[TM] BPd2 (Pnnm): average DOS within approximately ±0.4 eV of the Fermi level = 0.266 states/eV per atom
[TASK] MoSSe9Ta4 (R3m): average DOS within approximately ±0.4 eV of the Fermi level = 0.489 states/eV per atom
[OFR2] FeTi2V (P4/mmm), Mn dopant on a vanadium site, 1 out of 8: average DOS within approximately ±0.4 eV of the Fermi level = 0.915 states/eV per atom
[r2SCAN+SOC] Al2BaPt (R3m), neutral Al vacancy (site 2 of 2), 32-atom simulation cell: average DOS within approximately ±0.4 eV of the Fermi level = 0.608 states/eV per atom
[optPBE-vdW] Ta3Nb4C7 (R-3m): average DOS within approximately ±0.4 eV of the Fermi level = 0.346 states/eV per atom
[r²SCAN] HfNiRuSi2 (I-4m2): average DOS within approximately ±0.4 eV of the Fermi level = 0.428 states/eV per atom
[HSE06] AgTi12Zn3 (P4/mmm), Ga dopant on a Zn site (site 1 of 2), 1 out of 6: average DOS within approximately ±0.4 eV of the Fermi level = 0.872 states/eV per atom
[PBEsol] CaLaNi4In2 (Pmm2): average DOS within approximately ±0.4 eV of the Fermi level = 0.742 states/eV per atom
[HSE06] enargite-type Cu3S4Sb, Se dopant on a S site (site 2 of 3), 1 out of 16: average DOS within approximately ±0.4 eV of the Fermi level = 0.008 states/eV per atom
[optB88-vdW] ordered In1.5Ga0.5S2Te (Cm), As dopant on a S site (site 4 of 4), 1 out of 12: average DOS within approximately ±0.4 eV of the Fermi level = 0.156 states/eV per atom
[r2SCAN+SOC] CGaZr2 (R3m), In dopant on a Ga site, 1 out of 7: average DOS within approximately ±0.4 eV of the Fermi level = 0.366 states/eV per atom
[PBEsol] bcc elemental tantalum, Pd substitutional, 1 out of 32 (remark: doubtful): average DOS within approximately ±0.4 eV of the Fermi level = 1.194 states/eV per atom
[r²SCAN] SrRuFeGe2 (I-4m2), neutral Sr vacancy, 25-atom cell: average DOS within approximately ±0.4 eV of the Fermi level = 0.463 states/eV per atom, spin polarization near the Fermi level = -18.19 %, total spin magnetic moment of the cell = 12 Bohr magnetons, largest atomic spin magnetic moment = 2.758 Bohr magnetons
[HSEsol] CoHf2Sb (P21/m): average DOS within approximately ±0.4 eV of the Fermi level = 0.431 states/eV per atom
[GFN1-xTB (tight binding)] Nb2S (C2/m), Cl substituting for S (site 1 of 2), 1 in 12: average DOS within approximately ±0.4 eV of the Fermi level = 1.607 states/eV per atom
[MS0] Hf3ScZn2Al6 (R3m): average DOS within approximately ±0.4 eV of the Fermi level = 0.521 states/eV per atom